Simulation summary

Compound & Symmetry & Theory & Remark & Result & experiment \\
\hline
Ti$_{2}$ScB$_{4}$ & Immm & optB88-vdW & - & mean atomic volume 10.4 Å³ per atom & - \\
ZnMnV & I4mm & SCAN+rVV10 & - & mean atomic volume 12.3 Å³ per atom & - \\
WTa2S5Te & P3m1 & rVV10 & - & formation energy per atom -0.87 eV per atom & - \\
CuAu-ordered CuGaS2 & P-4m2 & LDA & - & bulk modulus K 97 GPa & CuGaS2 (chalcopyrite, I-42d): bulk modulus = 94 GPa \\
AgCu$_{3}$Ti$_{2}$ & P-6m2 & LDA (VWN) & doubtful: it includes the strain energy of another functional's geometry & formation energy referenced to the P6/mmm phases of TiCu$_{2}$ and TiAg$_{2}$ 34.24 meV per atom & - \\
NiCuGe$_{3}$O$_{8}$ & Cm & HISS & - & maximum atom-resolved spin moment 1.761 μB & - \\
SnSbSe & Pmn2$_{1}$ & PET-MAD-S 1.6 (machine-learned potential) & without LO-TO splitting & highest Γ-point phonon frequency 199 1/cm & - \\
Al$_{4}$SeS$_{5}$ & P1 & SOGGA & - & mean atomic volume 21.6 Å³ per atom & - \\